Q: What does HSE06@PBE give for a (1 0 0) slab of GeSi5 [I-4m2, tetragonal] (3.9-Å-thick slab passivated with hydrogen)?
A: The theoretical direct gap Eg,dir is 2.882 eV.